r2SCAN and HSE06 gives double perovskite NaGdMgWO6 a strongest infrared line of 347 cm-1, a strongest infrared line's intensity of 893 km/mol, a total infrared intensity of 8900 km/mol and a highest polar longitudinal frequency of 900 cm-1.

DFT (r2SCAN) gives LiHSeO3 (space group No. 19) a strongest infrared line of 2864 cm-1, a strongest infrared line's intensity of 1610 km/mol, a total infrared intensity of 5092 km/mol and a highest polar longitudinal frequency of 2966 cm-1.

DFT (r2SCAN) predicts that Zr2Ni2AlSb (space group No. 122) has a strongest infrared line of 236 cm-1, a strongest infrared line's intensity of 665 km/mol, a total infrared intensity of 2029 km/mol and a highest polar longitudinal frequency of 312 cm-1.

Experiment gives Cd0.2Zn0.8Te (alloy, F-43m) a zone-centre LO phonon of 154 cm⁻¹ (single crystal, 293 K, gap mode of Cd, not main mode, IR reflectivity). r2SCAN+rVV10 and r2SCAN predicts that CdZn4Te5 (space group No. 156) has a strongest infrared line of 175 cm-1, a strongest infrared line's intensity of 589 km/mol, a total infrared intensity of 1288 km/mol and a highest polar longitudinal frequency of 205 cm-1.

r2SCAN+rVV10 and r2SCAN gives Dy3NTe3 (space group No. 14) a strongest infrared line of 541 cm-1, a strongest infrared line's intensity of 1389 km/mol, a total infrared intensity of 5210 km/mol and a highest polar longitudinal frequency of 586 cm-1.

r2SCAN+rVV10 and r2SCAN gives C6H4Cu2N2S2 (space group Ama2) a strongest infrared line of 2137 cm-1, a strongest infrared line's intensity of 714 km/mol, a total infrared intensity of 1916 km/mol and a highest polar longitudinal frequency of 3214 cm-1.

PBEsol+U gives BaMn2P2 (space group I4/mmm) a strongest infrared line of 263 cm-1, a strongest infrared line's intensity of 1368 km/mol, a total infrared intensity of 2037 km/mol and a highest polar longitudinal frequency of 313 cm-1.

r2SCAN+U and HSE06 gives CaMn4Si5O15 (space group P-1) a strongest infrared line of 938 cm-1, a strongest infrared line's intensity of 2077 km/mol, a total infrared intensity of 17437 km/mol and a highest polar longitudinal frequency of 1128 cm-1.